With LDA, we obtain for a neutral Al antisite on the Nb site (AlNb) in Al₄Nb₂Y [I4/mmm, tetragonal] (28-atom host supercell) (remark: doubtful: the average over energy may be far from the value at the Fermi level itself, and can even change the other way) a density of states within about 0.4 eV of the Fermi level of 0.612 states/eV per atom. With HSE06, we obtain for the (100) surface of InNbTa [I4mm, tetragonal] (slab thickness = 8.7 Å) (remark: doubtful: it includes the strain energy of another functional's geometry) a surface energy of 2.41 J/m2. With r2SCAN+D3(BJ), we obtain for the (110) surface of As₂In₃Sb [Cmc2₁, orthorhombic] (slab thickness = 13.0 Å) a surface energy of 0.57 J/m2. With HSE06, we obtain for a neutral O vacancy defect (VO) in HKO [P2₁/c, monoclinic] (24-atom host supercell) a computed widest gap near the Fermi level of 5.166 eV and a computed gap between filled and empty levels of 5.166 eV. With HSE06+D3(BJ), we obtain for a neutral S vacancy defect (Va_S) (site 5 of 6) in S₃TeVW [P3m1, trigonal] (36-atom host supercell) a net spin moment of the cell of 4.1 μB and a largest spin moment on one atom of 1.246 μB. With HSE12, we obtain for Pb₃SSe₂TeZn [Amm2, orthorhombic] (remark: doubtful: it relaxed to a cell whose proportions differ from the given one's by over 8%) a computed band gap of 1.12 eV. Calculations on In substituting for Hg in Sr2HgO2Br2 [C2/m] (1 in 4) with HSE06 yield a lattice constant a of 12.16 Å, a lattice constant b of 4.046 Å, a lattice constant c of 8.117 Å, a mean distance from the doped site to its 2 nearest neighbours of 2.116 Å and a change in volume per atom of 0.884 %. Calculations on a neutral Pb vacancy defect (VPb) (site 4 of 6) in Pb₆SSe₂Te₃ [P3m1, trigonal] (36 atoms per supercell, pure elements as reference) with r2SCAN+rVV10+SOC (remark: doubtful: it includes the strain energy of another functional's geometry) yield a defect formation energy of 2.01 eV.